Simulation summary

zinc-blende GaP, vacancy–Te complex (V_Ga–Te_P), charge -1, spin 1/2, about Cs symmetry, nucleus: P with 3 Ga at 2.31 to 2.33 Å, 3.73 Å from the atom with the most spin, mean of 2 alike; DD-PBE0 on HSE06 geometries (remark: the isotropic part lacks core polarization); isotropic ³¹P hyperfine coupling a: 65.9 MHz; axial ³¹P hyperfine coupling b (A∥ = a + 2b): 13.9 MHz
ZB InP, P–C complex (P_In–C_P), charge 0, spin 1/2, about Cs symmetry, nucleus: P with 1 C at 1.79 Å and 2 P at 2.37 to 2.38 Å, part of the defect, 2.6 Å from the atom with the most spin; DD-PBE0 on HSE06 geometries (remark: the isotropic part lacks core polarization); isotropic ³¹P hyperfine coupling a: 2146 MHz; axial ³¹P hyperfine coupling b (A∥ = a + 2b): 35.4 MHz